1. TiMo<sub>3</sub>S<sub>5</sub>Te<sub>3</sub> (P3m1, #156): GAM (remark: doubtful: it includes the strain energy of another functional's geometry) formation energy per atom -0.30 eV atom⁻¹
2. Y2O2Te (I4/mmm), +0.8% biaxial strain in the (110) plane: PBEsol volume per atom 18.8 Å³/atom
3. hexagonal tungsten carbide, +1.5% isotropic strain within the (11-20) plane: r²SCAN (remark: without LO-TO splitting) ω<sub>max</sub>(Γ) 602 cm⁻¹
4. Ta<sub>2</sub>VSiC<sub>4</sub> (P3m1, #156), using the Ta<sub>2</sub>NbSiC<sub>4</sub> cell parameters: HSE06 mean density of states in a window of roughly ±0.2 eV centred on E<sub>F</sub> 0.410 states/eV per atom
5. Ga<sub>3</sub>P<sub>2</sub>As (C222, #21): PET-OMAD-S+D3(BJ) (machine-learned potential) volume per atom 20.3 Å³/atom
6. RbInPH (P6<sub>3</sub>mc, #186): r²SCAN orientationally averaged effective hole mass (harmonic average) 0.293 mₑ
7. MnAlH<sub>6</sub> (R-3, #148): PBEsol+DMFT long-time d-shell moment in the paramagnet (maximum over sites) 2.470 μ_B, max. instantaneous d moment 2.770 μ_B
8. MgCuZnCdSe4 (I-4): r²SCAN mean density of states in a window of roughly ±0.2 eV centred on E<sub>F</sub> 0.692 states/eV per atom
9. TiGaSi (Cmcm, #63), at a pressure of 12 GPa: optB86b-vdW volume per atom 13.8 Å³/atom
10. ordered SrGe<sub>0.5</sub>Si<sub>0.5</sub>N<sub>2</sub> (I-4, #82): PBEsol bulk modulus 127 GPa
11. Pt<sub>4</sub>GaSi (P4/mmm, #123): MS-PBEl mean density of states in a window of roughly ±0.2 eV centred on E<sub>F</sub> 0.141 states/eV per atom
12. TaRhNiMn (I-4m2): PBEsol (remark: not the ground state; without LO-TO splitting) ω<sub>max</sub>(Γ) 239 cm⁻¹
13. KIn<sub>4</sub>I<sub>5</sub> (I4/m, #87): PBEsol average electron effective mass 0.33 mₑ
14. ordered YTiSi<sub>0.75</sub>Ge<sub>0.25</sub> (I4mm, #107): r²SCAN mean density of states in a window of roughly ±0.4 eV centred on E<sub>F</sub> 0.942 states/eV per atom
15. CdScS2 (R-3m), on the lattice of MgScS2: PBEsol bulk resistivity × MFP, basal plane 17.10 10⁻¹⁶ Ω m², ρλ figure of merit for c-axis transport 16.67 10⁻¹⁶ Ω m²
16. Ag<sub>2</sub>HgHfSTe<sub>3</sub> (Cm, #8): PET-OMAD-S (machine-learned potential) (remark: without LO-TO splitting) ω<sub>max</sub>(Γ) 348 cm⁻¹